First-principles data

Within PBE0-D3(BJ)//ωB97X-D3(BJ), the oxidative addition reaction IrCl(CO)2 + SiH4 → IrH(SiH3)Cl(CO)2 in the gas phase (remark: the same calculation in ωB97M-V missed its lab check on transition metals' reaction enthalpies) is found to have a molar reaction enthalpy Δ_rH at T = 298 K of -110.7 kJ mol⁻¹.

the gas-phase ligand exchange AlH(CH3)2 + AlH(CH3)2 → AlH2(CH3) + Al(CH3)3 was studied in CCSD(T)//ωB97X-D3(BJ) (remark: not checked against measurements), where its molar reaction enthalpy Δ_rH at T = 298 K equals 0.1 kJ mol⁻¹.